C_i near SiO₂ on polar-face 4H-SiC (model 3) (0.6 Å into the amorphous SiO2 from interface 2, the C face, (000-1), of 4H-SiC against SiO2, bonded to 1 C + 1 O at charge +2, bonded to 1 C + 1 H + 2 Si at charge -2) was studied in HISS (remark: one site in one model; shallow levels aren't counted; includes a wider rearrangement of the stack; the defect moves or rebonds away from this site), where its q(EF = E_VBM), 4H-SiC equals 2 e and its q at EF = E_CBM (4H-SiC) equals -2 e.
H at an interstitial site near the interface between (0001)-oriented 4H-SiC and its Al₂O₃ overlayer (2.4 Å inside the a-Al₂O₃ layer from interface 2, the (000-1) C face of 4H-SiC, 1 O bonding in the +1 charge state, 2 Al in the -1 charge state) was studied in HSE06 hybrid DFT (remark: one site in one model; shallow levels aren't counted; its depth differs with its charge), where its q(EF = E_VBM), 4H-SiC equals 1 e and its q at EF = E_CBM (4H-SiC) equals -1 e.